Simulation summary

According to RPA@r2SCAN, SiGe$_3$C$_4$ (P$\bar{4}$3m) has an excess enthalpy over a mechanical mixture of F$\bar{4}$3m SiC and F$\bar{4}$3m GeC of 6.400 meV/atom.